{"formula": "BiGeS4", "sg": "P21/c", "xc": "r2SCAN+rVV10", "net spin moment [μB/atom]": 0.00}
{"formula": "cubic calcium iron arsenide (CaFe8As24)", "sg": "Pm-3", "case": "(100) face", "xc": "r2SCAN", "WF [eV]": 4.93}